First-principles data

HfTi2SiC4 [P3m1], +0.8% biaxial strain in the (0001) plane by LDA → calculated min. direct gap 0.770 eV
BaO3 [Aea2], under 7.5 GPa pressure by PBE0+SOC → calculated energy band gap 5.8 eV